Task: estimate the r2SCAN result for a CaZnSn(10-10) slab (P63mc) (8.0-Å-thick slab).
Answer: surface formation energy 1.23 J m-2

Q: What does HSE06 give for Zn substituting for Ag in LaAgMo2O8 (I-4) (1 in 4) (remark: doubtful: it includes the strain energy of another functional's geometry)?
A: The substitution energy is 0.36 eV.

Q: What does r2SCAN give for the (100) surface of CrGeO4 (I41md) (9.3 Å film)?
A: The net magnetic moment μ is 0.33 μB/atom.

Q: What does BLYP give for ordered Hf2.5Zr0.5ZnP (Cm) (remark: doubtful: it includes the strain energy of another functional's geometry)?
A: The formation energy from the elements is -0.49 eV/atom.